DFT results

W(CO)$_{6}$ on tetragonal WSi$_{2}$(112) with Si termination
functional: rev-vdW-DF2
smallest bond length between W of the adsorbate and Si of the surface: 2.72 Å
smallest bond length between C of the adsorbate and Si of the surface: 1.85 Å
smallest bond length between O of the adsorbate and Si of the surface: 1.73 Å
maximum W-C bond length within the adsorbate: 2.32 Å
maximum C-O bond length within the adsorbate: 1.39 Å